{"formula": "otherwise H-terminated Si(110)", "case": "band of the bend of SiH bonded to three Si (8 modes per cell) at the reacting site after the step SiCl4(g) → SiCl3* + Cl* (at two bonded surface atoms (bare Si and bare Si)), 1.3 nm² supercell", "xc": "PBEsol", "remark": "the product may have lower forms", "ω_harm (intensity-weighted mean) [1/cm]": 592}
{"formula": "bare Ru(0001)", "case": "band of the skeletal bend at C bonded to O and W (mixed with the skeletal bend at W bonded to four C and four Ru; the lower in wavenumber of 2 such; 2 modes per cell) at the reacting site after the step W(CO)5* → W(CO)4* + CO* (earlier: W(CO)6 dissociates at its bond to CO), 1.0 nm² cell", "xc": "rev-vdW-DF2", "remark": "such values missed their lab check in r2SCAN+rVV10; the product may have lower forms", "ω_harm (intensity-weighted mean) [1/cm]": 366}
{"formula": "Ge", "case": "Bi–N defect pair (Bi_Ge–N_Ge), at the measured lattice, charge 0, C3v symmetry, local vibrational mode: the only one, 2-fold degenerate", "xc": "PBEsol", "harmonic mode frequency ω (64-site supercell, Brillouin zone sampled at one point) [1/cm]": 541}
{"formula": "AlN", "case": "Al self-interstitial (Al_i), charge +3, Cs symmetry, local vibrational mode: the highest of 2, mostly of atoms other than the defect's Al", "xc": "PBEsol at r2SCAN's lattice", "remark": "may lie within the host's longitudinal optical band", "harmonic frequency [1/cm]": 905}
{"formula": "InP", "case": "Si atom occupying a P lattice site (Si_P), charge -1, Td symmetry, local vibrational mode: the only one, 3-fold degenerate", "xc": "RPBE at r2SCAN's lattice", "harmonic mode frequency ω (64-site supercell, Brillouin zone sampled at one point) [1/cm]": 367}
{"formula": "α-cristobalite SiO2(101) with 4.9 single silanols per nm²", "case": "band of the C-H stretch of CH bonded to two C and Hf (4 modes per cell) at the reacting site after the step O-H* + Hf(MeCp)2Me(OMe) → O-Hf(MeCp)Me(OMe)* + MeCpH, 1.6 nm² cell", "xc": "r2SCAN+rVV10", "remark": "such values missed their lab check in r2SCAN+rVV10; the product may have lower forms", "ω_harm (intensity-weighted mean) [1/cm]": 3206, "anharmonic wavenumber estimated from a Morse potential [1/cm]": 3081, "harmonic frequency of the deuterated isotopologue (D replacing H) [1/cm]": 2375}
{"formula": "β-Si3N4(0001) functionalized with NH2 at 6.0/nm² and NH at 6.0/nm²", "case": "band of the antisymmetric Si-N stretch of NH bonded to two Si (one mode per cell) at the reacting site before the step Ru(chd)(CO)3 → Ru(chd)(CO)2* + CO (chd = 1,3-cyclohexadiene), 1.5 nm² supercell", "xc": "PBEsol", "remark": "such values missed their lab check in r2SCAN+rVV10; less sure, as it couples to atoms that were held", "harmonic vibrational frequency [1/cm]": 931}
{"formula": "amorphous InGaZnO4 with 6.9 OH/nm²", "case": "band of the Ga-O stretch of OH bonded to Ga (the higher in wavenumber of 2 such; one mode per cell) at the reacting site after the step O-ZrCl3* + H2O → O-ZrCl2(OH)* + HCl (earlier: ZrCl4 binds at O-H and loses Cl as HCl), 1.2 nm² supercell", "xc": "PBEsol", "remark": "such values missed their lab check in r2SCAN+rVV10; one small patch, and a learned potential made the glass; other bonds also changed, which the equation doesn't show; the product may have lower forms", "harmonic vibrational frequency [1/cm]": 671}
{"formula": "hydroxylated α-Al2O3(0001), with 15.3 bridging OH per nm²", "case": "band of the Al-O stretch of OH bonded to two Al (mixed with the rock of CH3 bonded to Si; antisymmetric Si-C stretch of CH3 bonded to Si; one mode per cell) at the reacting site before the step O-SiMe3* + ZnEt2 → O-ZnEt* + SiMe3Et (earlier: SiMe3(NMe2) binds at O-H and loses NMe2 as HNMe2), 1.4 nm² cell", "xc": "PBEsol", "remark": "such values missed their lab check in r2SCAN+rVV10", "harmonic vibrational frequency [1/cm]": 634}
{"formula": "GaN", "case": "B–Fe defect pair (B_Ga–Fe_Ga), charge 0, C1 symmetry, local vibrational mode: the 2nd highest of 7", "xc": "r2SCAN", "remark": "may lie within the host's longitudinal optical band", "harmonic frequency [1/cm]": 757, "harmonic wavenumber ν̃ after ¹¹B → ¹⁰B isotope substitution of the defect boron atom [1/cm]": 771}
{"formula": "fluorinated hexagonal La2O3(0001), with 15.0 F per nm²", "case": "band of the La-F stretch of F bonded to three La (mixed with the symmetric La-F stretch of F bonded to two La; antisymmetric La-F stretch of F bonded to three La; one mode per cell), 1.2 nm² supercell", "xc": "rev-vdW-DF2", "remark": "such values missed their lab check in r2SCAN+rVV10; one of several forms of this termination; less sure, as it couples to atoms that were held", "harmonic vibrational frequency [1/cm]": 349}
{"formula": "pristine Ir(111)", "case": "band of the up-and-down vibration of H bonded to three Ir (one mode per cell) at the reacting site before the step OMe* + H* → MeOH (earlier: MeOH dissociates at a bond to H), 1.0 nm² supercell", "xc": "rev-vdW-DF2", "remark": "such values missed their lab check in r2SCAN+rVV10", "harmonic vibrational frequency [1/cm]": 1140}
{"formula": "zincblende SiGe", "case": "P–O defect pair (P_Ge–O_i), an ordered alloy, charge -1, C2v symmetry, local vibrational mode: the 3rd highest of 8", "xc": "PBEsol at r2SCAN's lattice", "harmonic mode frequency ω (64-site supercell, Brillouin zone sampled at one point) [1/cm]": 451}
{"formula": "2H-MoS2", "case": "O–Ti defect pair (O_S–Ti_Mo), 2H polytype, at the measured lattice, charge -2, Cs symmetry, local vibrational mode: the 3rd highest of 3, mostly of atoms other than the defect's O, in a phonon gap", "xc": "HSE06", "remark": "its lab check passed, but had no case like this", "harmonic frequency [1/cm]": 265}
{"formula": "zircon (ZrSiO4)", "case": "H at an interstitial site (H_i), charge -1, C2h symmetry, local vibrational mode: the highest of 2", "xc": "HSE06 at r2SCAN's lattice", "remark": "rough, as the stretch pulls hard on its neighbours", "harmonic frequency [1/cm]": 2156}
{"formula": "pristine Mo(110)", "case": "band of the C-C stretch of C bonded to three C and Mo (mixed with the bend of CH bonded to two C and three Mo; one mode per cell) at the reacting site after the step Pt(MeCp)Me3 → Pt(MeCp)Me2* + Me*, 1.1 nm² supercell", "xc": "rev-vdW-DF2", "remark": "such values missed their lab check in r2SCAN+rVV10; other bonds also changed, which the equation doesn't show; the product may have lower forms", "harmonic vibrational frequency [1/cm]": 806}